Crystal & Space group & System & Theory & Position of the donor transition level below the conduction band edge EC (r²SCAN alone) [eV] & Defect acceptor level EA − EV (r2SCAN only) [eV] & min(EC − ET, ET − EV) for the deepest defect level (r2SCAN only) [eV] \\
\hline
wurtzite AlN & P63mc & O on N's site & r2SCAN, between its own band edges & 0.32 & 4.59 & 0.32 \\